Q: What does GGA-PBEsol give for Sr2IrH5 in I4mm (+1.2% uniaxial strain along [001])?
A: The lowest optical phonon frequency at Γ (imaginary shown as negative) is 112.2 cm^-1.

Q: What does PET-OMat-S (machine-learned potential) give for SrZn3Ga in I4mm?
A: The lowest optical phonon frequency at Γ (imaginary shown as negative) is 58.34 cm^-1.

Task: estimate the SevenNet-0 (machine-learned potential) result for In4PSb3 in P3m1 (on the lattice of In4AsSb3).
Answer: lowest optical phonon frequency at Γ (imaginary shown as negative) 26.30 cm^-1

Q: What does r²SCAN give for Ti2InN in R-3m?
A: The lowest optical phonon frequency at Γ (imaginary shown as negative) is 105.2 cm^-1.

Q: What does r²SCAN give for zinc-blende magnesium telluride (-1% uniaxial strain along [001])?
A: The lowest optical phonon frequency at Γ (imaginary shown as negative) is 237.5 cm^-1, the ε∞ (isotropic average) is 4.958, the polarization-averaged long-wavelength refractive index is 2.227 and the double refraction (ne − no) is -0.005.

Q: What does r²SCAN give for BeCd2ZnS4 in R3m?
A: The lowest optical phonon frequency at Γ (imaginary shown as negative) is 32.30 cm^-1, the ε∞ (isotropic average) is 5.387, the polarization-averaged long-wavelength refractive index is 2.321 and the double refraction (ne − no) is 0.069.

Task: estimate the GGA-PBEsol result for CsK4Cl5 in Immm (on the lattice of CsRb4Cl5).
Answer: lowest optical phonon frequency at Γ (imaginary shown as negative) 32.65 cm^-1, ε∞ (isotropic average) 2.301 and polarization-averaged long-wavelength refractive index 1.517

Task: estimate the SG4 result for cubic Laves phase HfCr2.
Answer: lowest optical phonon frequency at Γ (imaginary shown as negative) 164.8 cm^-1

Q: What does r²SCAN give for K3Ag3Sb2 in R-3m?
A: The lowest optical phonon frequency at Γ (imaginary shown as negative) is 52.59 cm^-1, the ε∞ (isotropic average) is 7.768 and the polarization-averaged long-wavelength refractive index is 2.787.

Q: What does GGA-PBEsol give for Rb2SeBr4 in I4/mmm (+2% biaxial strain in the (110) plane)?
A: The lowest optical phonon frequency at Γ (imaginary shown as negative) is 26.62 cm^-1, the ε∞ (isotropic average) is 3.382 and the polarization-averaged long-wavelength refractive index is 1.839.

Task: estimate the GGA-PBEsol result for TiCr2CN2 in P3m1.
Answer: lowest optical phonon frequency at Γ (imaginary shown as negative) 212.1 cm^-1

Q: What does r²SCAN give for chalcopyrite silver aluminum selenide (-2% uniaxial strain along [100])?
A: The lowest optical phonon frequency at Γ (imaginary shown as negative) is 25.82 cm^-1, the ε∞ (isotropic average) is 6.112 and the polarization-averaged long-wavelength refractive index is 2.472.
Measurements on unstrained AgAlSe2 (chalcopyrite, I-42d) find a refractive index of 2.47.

Task: estimate the GGA-PBEsol result for Pt2SeS in Fmmm.
Answer: lowest optical phonon frequency at Γ (imaginary shown as negative) 66.77 cm^-1

Q: What does r²SCAN give for Sr2Nb2S7 in Cmc21?
A: The lowest optical phonon frequency at Γ (imaginary shown as negative) is -87.57 cm^-1, the ε∞ (isotropic average) is 9.257 and the polarization-averaged long-wavelength refractive index is 3.042.

Q: What does BEEF-vdW give for Sc2GaAlN4 in P4/mmm?
A: The lowest optical phonon frequency at Γ (imaginary shown as negative) is 72.59 cm^-1.

Q: What does r²SCAN give for Ba2AlBiO6 in Fm-3m?
A: The lowest optical phonon frequency at Γ (imaginary shown as negative) is 108.0 cm^-1.

Q: What does r²SCAN give for Cu4AlGaS6 in Cm (+2.4% biaxial strain in the (001) plane)?
A: The lowest optical phonon frequency at Γ (imaginary shown as negative) is 69.39 cm^-1.

Q: What does BEEF-vdW give for NaLiSe2 in P-6m2?
A: The lowest optical phonon frequency at Γ (imaginary shown as negative) is -53.01 cm^-1.

Task: estimate the rev-vdW-DF2 result for Ge2Sb2S2Te3 in R3m.
Answer: lowest optical phonon frequency at Γ (imaginary shown as negative) 30.02 cm^-1

Q: What does r²SCAN give for In2Al3As3P2 in R3m (at 3 GPa)?
A: The lowest optical phonon frequency at Γ (imaginary shown as negative) is 41.77 cm^-1, the ε∞ (isotropic average) is 8.598, the polarization-averaged long-wavelength refractive index is 2.932 and the double refraction (ne − no) is 0.037.

Task: estimate the r2SCAN+D3(BJ) result for Hf2TiS6 in P-3m1 (-2% biaxial strain in the (0001) plane).
Answer: lowest optical phonon frequency at Γ (imaginary shown as negative) 21.16 cm^-1

Task: estimate the r²SCAN result for SrTiPt2Ga in I-4m2.
Answer: lowest optical phonon frequency at Γ (imaginary shown as negative) 95.01 cm^-1

Task: estimate the MACE-MPA-0 (machine-learned potential) result for Co7Au in Fm-3m.
Answer: lowest optical phonon frequency at Γ (imaginary shown as negative) 74.07 cm^-1

Q: What does r²SCAN give for Ag2CuAl3 in Cmmm (remark: doubtful)?
A: The lowest optical phonon frequency at Γ (imaginary shown as negative) is 76.55 cm^-1.